DFT results

trigonal HfMoN$_2$ (space group No. 164) by DFT (LDA) → D(E) averaged from about 0.2 eV below to about 0.2 eV above E$_F$ 0.285 states/eV per atom
CuBiTe2 (space group R3m) by DFT (LDA) → E$_{form}$ 0.08 eV atom⁻¹; vs lab value: CuBiTe2 (phase not stated): formation enthalpy = -61.3 kJ/mol (298 K, EMF)
hexagonal Ba$_6$AgIn (space group No. 187) by DFT-r2SCAN → D(E) averaged from about 0.2 eV below to about 0.2 eV above E$_F$ 1.299 states/eV per atom
PtSi4 (space group P4/nbm), -4.5% uniaxial strain along [100] by DFT-r2SCAN (remark: doubtful: the k-mesh, or the interpolation on it, may be too coarse) → D(E) averaged from about 0.2 eV below to about 0.2 eV above E$_F$ 0.278 states/eV per atom
orthorhombic Ir$_5$Ni$_3$Ge$_4$ (space group No. 25) by DFT-r2SCAN (remark: doubtful: it includes the strain energy of another functional's geometry) → E$_{form}$ -0.06 eV atom⁻¹
rhombohedral In$_2$Al$_2$O$_3$S$_3$ (space group No. 146) by RPBE → D(E) averaged from about 0.2 eV below to about 0.2 eV above E$_F$ 0.150 states/eV per atom
Ca3Zn4As4 (space group Immm) by PET-OMAD-S (machine-learned potential) → E$_{form}$ -0.62 eV atom⁻¹
W4Mo2Ir3Ag3 (space group Pm), -3% biaxial strain in the (001) plane by DFT-r2SCAN → mean atomic volume 15.0 Å3/atom
orthorhombic In$_2$TeP (space group No. 74), under 4 GPa by PBE+D3(BJ) → mean atomic volume 23.6 Å3/atom
orthorhombic BaSrTiSnO$_6$ (space group No. 47), under biaxial strain of +2.4% in the (100) plane by rigid-ion Morse (force field) → mean atomic volume 13.5 Å3/atom
monoclinic AuCuSnBi (space group No. 10) by DFT-PBE → E$_{form}$ -0.04 eV atom⁻¹
hexagonal Ge$_3$C (space group No. 186), under biaxial strain of +0.75% in the (0001) plane by DFT-PBE → strain perpendicular to the (0001) plane -0.289 %
trigonal MgCd$_4$ZnS$_6$ (space group No. 156), under biaxial strain of +1.2% in the (10-10) plane by DFT-r2SCAN → mean atomic volume 24.2 Å3/atom
trigonal Ga$_2$Al$_2$Se$_3$S (space group No. 156), under 3 GPa by PBE+D3(BJ) → length of lattice vector a 3.645 Å, c-axis lattice parameter 30.58 Å, ρ 4.364 g/cm³, average distance from each atom to its closest neighbor 2.397 Å, distance from gallium to the closest atom in its first coordination shell 2.409 Å, longest Ga–neighbour distance in the first coordination sphere 2.431 Å
trigonal MgZnO$_2$ (space group No. 156) by DFT-r2SCAN (remark: doubtful: it includes the strain energy of another functional's geometry) → total energy with respect to the Pmc21 structure 2.13 meV/atom
trigonal VMoCl$_6$ (space group No. 162), under biaxial strain of +1% in the (10-10) plane by rVV10 → D(E) averaged from about 0.2 eV below to about 0.2 eV above E$_F$ 0.579 states/eV per atom, spin polarisation near the Fermi level 77.02 %, maximum local spin moment 1.480 Bohr magnetons, strain energy per atom 1.031 meV/atom, mean biaxial stress (tension positive) 0.545 GPa
CdMgSSe (space group P3m1) by PET-OMat-S (machine-learned potential) → mean atomic volume 26.4 Å3/atom
ZnIn$_2$S$_4$ (zinc indium sulfide), 2D slab by DFT-PBE → lowest q = 0 optical phonon frequency ν$_{opt}$ (minus sign if imaginary) 20.40 cm-1
cubic AuInAl (space group No. 216) by DFT-PBE → stiffness matrix element C44 27.14 GPa, Poisson's ratio (Hill) 0.363, longitudinal sound velocity v$_l$ (polycrystalline) 3.521 km s⁻¹, transverse elastic wave velocity in the polycrystal 1.634 km s⁻¹, Debye temperature from elastic wave velocities 196.9 K
ZrTa (space group P-3m1) by EAM (force field) (remark: doubtful: it relaxed to a cell whose proportions differ from the given one's by over 8%) → mean atomic volume 20.6 Å3/atom
rock salt vanadium nitride (space group No. 225) by TPSS → D(E) averaged from about 0.2 eV below to about 0.2 eV above E$_F$ 0.856 states/eV per atom
trigonal CdZn$_4$S$_5$ (space group No. 156), under biaxial strain of -2% in the (0001) plane by Stillinger-Weber (force field) → strain energy per atom 5.781 meV/atom, mean biaxial stress (tension positive) -2.187 GPa
rhombohedral ZnSiN$_2$ (zinc silicon nitride) (space group No. 160) by optB88-vdW → E$_{form}$ -0.60 eV atom⁻¹
CdO (cadmium oxide), 2D slab, biaxially strained in plane by +2.4% by DFT-PBE → E$_{vac}$ − E$_F$ 4.67 eV
orthorhombic MgFeO$_2$ (space group No. 47), under biaxial strain of +0.5% in the (001) plane by DFT-PBEsol → maximum local spin moment 3.373 Bohr magnetons
cubic YHF (space group No. 216) by DFT-r2SCAN → D(E) averaged from about 0.2 eV below to about 0.2 eV above E$_F$ 0.388 states/eV per atom, average Fermi velocity 4.596 10⁵ m/s
rhombohedral InAlO$_3$ (space group No. 155), under biaxial strain of +0.5% in the (0001) plane by MACE-MPA-0 (machine-learned potential) → mean atomic volume 10.9 Å3/atom
hexagonal In$_2$GaAlO$_6$ (space group No. 187) by DFT-r2SCAN → lowest q = 0 optical phonon frequency ν$_{opt}$ (minus sign if imaginary) 91.53 cm-1
rhombohedral CuZnTi$_2$O$_6$ (space group No. 146) by DFT-PBE → spin polarisation near the Fermi level -99.93 %
monoclinic HfZr$_2$N$_3$ (space group No. 12) by DFT-PBEsol → mean atomic volume 11.7 Å3/atom
SrPbTiSnO6 (space group P42/mmc) by HSEsol → theoretical energy gap 3.84 eV
monoclinic MgMnSe$_2$ (space group No. 8), under biaxial strain of +1.5% in the (001) plane by DFT-PBE → length of lattice vector a 15.72 Å, b-axis length 4.297 Å, c-axis lattice parameter 9.817 Å, ρ 3.693 g/cm³, average distance from each atom to its closest neighbor 2.570 Å, distance from selenium to the closest atom in its first coordination shell 2.546 Å